Task: estimate the r2SCAN+D3(BJ) result for C9H9ClO3 (space group P21, monoclinic) (at a pressure of 1 GPa) (remark: without LO-TO splitting).
Answer: ω_max(Γ) 3233 cm-1